* Na6(BO4)(BO3) in P-1, triclinic: derived from HSE06, and from the study of self-trapping (r2SCAN, with the carrier's self-interaction removed), with any spin-orbit correction computed conduction band minimum relative to the small hole polaron level, with any spin-orbit correction to Eg 1.77 eV
* Ru4Ta3O14(102) slab in P4_2/mnm, tetragonal: r2SCAN surface energy σ 1.8 J m⁻²